DFT results

When an ordered monolayer of the thiol C12H23F3S (R-SH → RS* + H*, R = 12,12,12-trifluorododecyl, H* on a surface anion) on pristine Cu2O(111) (molecular coverage 2.15 nm⁻², 2 per periodic cell) is calculated with rev-vdW-DF2 (remark: not checked against measurements; a non-stoichiometric surface may be more stable; includes a rearrangement of the surface), the reaction energy per molecule (from the uncoated surface and the gas, negative if favourable) is -2.94 eV and the reaction energy per area (from the uncoated surface and the gas, negative if favourable) is -6.3 eV/nm².
We ran PBEsol + dilute-defect thermodynamics on the point defect Hf(i) in Hf2Si (dihafnium silicide) (space group I4/mcm) (in an interstitial hole (non-split), lowest formation energy among the sites found) (remark: not checked against measurements) and found that its effective (Arrhenius) formation energy at 300 °C (stoichiometric crystal) is 7.00 eV, its effective (Arrhenius) formation energy at 300 °C (0.2 at.% excess Hf) is 5.86 eV and its effective (Arrhenius) formation energy at 300 °C (0.2 at.% excess Si) is 7.86 eV.